TM predicts that stibnite Sb2S3 (Pnma) (+1.5% shear strain between [001] and [010]) has a calculated smallest direct gap of 1.443 eV. As measured, unstrained Sb2S3 (Pnma) has a smallest direct gap of 1.72 eV (single crystal, optical absorption).

SOGGA11 gives tetragonal Co2 Fe5 Ni1 (P4/mmm, no. 123) (remark: doubtful: it includes the strain energy of another functional's geometry) an energy of formation of 0.06 eV/atom.

r²SCAN predicts that trigonal ordered TaW4.5Mo0.5 (P-3m1, no. 164) (+0.8% (11-20) biaxial strain) has a lattice constant a of 4.522 Å, a lattice constant c of 11.17 Å, a density of 17.87 g/cm³, a mean distance to the nearest neighbour of 2.749 Å, a shortest distance from Mo to its first shell of neighbours of 2.744 Å and a longest distance from Mo to its first shell of neighbours of 2.773 Å.

HSE predicts that rhombohedral C4 Mg1 N8 Sn3 (R-3m, no. 166) has a bulk modulus of 70 GPa.

PET-OMat-S+D3(BJ) (machine-learned potential) gives SnSSe (Ima2) (Ima2 order with 57% unlike pairs) a volume of 30.3 Å³/atom.

SG4 gives monoclinic Nb2 Pd1 Se6 (C2/m, no. 12) (-1% (100) biaxial strain) a density of states within about 0.2 eV of the Fermi level of 0.229 states/eV per atom.

HSE gives monoclinic Au3 In2 Ni4 (C2/m, no. 12) (+1% (001) biaxial strain) a calculated band gap of 0.00 eV.

optB88-vdW gives hexagonal Co10 Cu1 Pd1 (P-6m2, no. 187) (remark: doubtful: it includes the strain energy of another functional's geometry) an energy of formation of 0.07 eV/atom.

PET-MAD-S 1.6 (machine-learned potential) predicts that monoclinic Bi2 Sb1 Sc6 Te3 (C2/m, no. 12) (-4.5% (001) biaxial strain) has an energy relative to the unstrained cell of 31.62 meV/atom and a mean in-plane stress, positive in tension of -4.499 GPa.

optPBE-vdW predicts that C10H10Cl4N2Pt (C2/m) has a calculated band gap of 0.68 eV.

vdW-DF-C09 predicts that BaSrRh2O6 (P3m1) (+1.2% biaxial strain in the (0001) plane) has a calculated band gap of 0.00 eV.

HSEsol predicts that MgZn5Se2Te4 (P3m1) (on the lattice of MgCd5Se2Te4) has a calculated smallest direct gap of 1.167 eV.

HSE predicts that monoclinic N6 Zn1 (C2, no. 5) (P = 6 GPa) has an onset of strong absorption (10 per μm) of 4.467 eV, a reflectance at 589 nm of 12.84 %, a refractive index at 589 nm of 2.117, an extinction coefficient at 589 nm of 0.000, a refractive index at 193 nm of 2.993 and an extinction coefficient at 193 nm of 1.428.

SevenNet-0 (machine-learned potential) gives monoclinic ordered Hf2.5Zr0.5C (C2, no. 5) an energy of formation of -0.53 eV/atom.

SCAN+rVV10 gives tetragonal In3 Li1 Sb2 Te2 (P-4m2, no. 115) a hole mass (harmonic mean over directions) of 0.116 m_e.

LDA predicts that rhombohedral C1 Ge1 Si8 (R3m, no. 160) (under uniaxial strain of -4.5% in the [11-20] direction) has a density of states within about 0.2 eV of the Fermi level of 0.104 states/eV per atom.